Computed values

| crystal | space group | system | functional | vacuum work function [eV] | expt. |
|---|---|---|---|---|---|
| C38-type manganese aluminum germanide | - | (100) facet, t_film = 7.8 Å | vdW-DF2 | 4.51 | - |
| β-MoSi2 | P6222 | (0001) surface, 4.4 Å film | vdW-DF-C09 | 4.22 | MoSi2 (I4/mmm): work function 4.73 eV |